ordered Cd0.4Zn0.6S0.8Te0.2 in R3m | GGA-PBEsol | formation energy: -0.61 eV per atom